Calculated properties

Calculations on HgTlLiTe2 (I-4m2, no. 119) with DFT (r2SCAN) yield a magnetic moment of 0.00 μB/atom.
With DFT (r2SCAN), we obtain for AlLuF6 (Cmmm, no. 65) a magnetic moment of 0.00 μB/atom.
Calculations on Er2O2Se (P-3m1) with DFT-PBE (remark: 4f moments left out) yield a magnetic moment of 0.00 μB/atom.
Calculations on cesium tetrachloroaluminate (P4/n, no. 85) with r²SCAN+rVV10 yield a magnetic moment of 0.00 μB/atom.